Calculated properties

According to r²SCAN+rVV10 with HSE06's edges, Hf$_{3}$SnO$_{8}$ in P2 has an electron injection barrier Φ$_{e}$ from the aluminum (111) electrode (r2SCAN+rVV10, band edges from HSE06) of 1.72 eV and a Φ$_{Bp}$ at the interface with Al(111) (r2SCAN+rVV10 with HSE06 band edges) of 3.86 eV.